Crystal  Space group  Functional  Result
V2IrB2  Pnnm  r2SCAN  interband ε_2 at 0.5 eV 104; interband ε_2 at 0.75 eV 72; interband ε_2 at 1 eV 54; interband ε_2 at 1.25 eV 40; interband ε_2 at 1.5 eV 36; interband ε_2 at 2 eV 22
Ta5MnFe4  P4/mmm  r2SCAN  μ_Mn -0.11 μB
Pd8Pt2Zn  C2/m  r2SCAN  ω_p 4.17 eV; RMS Fermi velocity 2.77 ×10⁵ m/s; ρ·λ 9.84 ×10⁻¹⁶ Ω m²; lowest plasma frequency ω_p 3.86 eV; largest principal value of ω_p 4.44 eV; ρλ product along the best axis 8.60 ×10⁻¹⁶ Ω m²
LaFeZnAl2  P4/mmm  r2SCAN  shear modulus 49.2 GPa; Young's modulus 121 GPa; Poisson's ratio σ 0.23; ρ_calc 5.26 g/cc; bulk modulus B 74.1 GPa; Ranganathan–Ostoja-Starzewski anisotropy index 2.1